Within HSE, Ge2SiS6 [Ibam] is found to have a heat of formation of -0.4 eV atom⁻¹.
RbNaTiGeO5 [Cmme, no. 67] was studied in r²SCAN, where its heat of formation equals -2.3 eV atom⁻¹.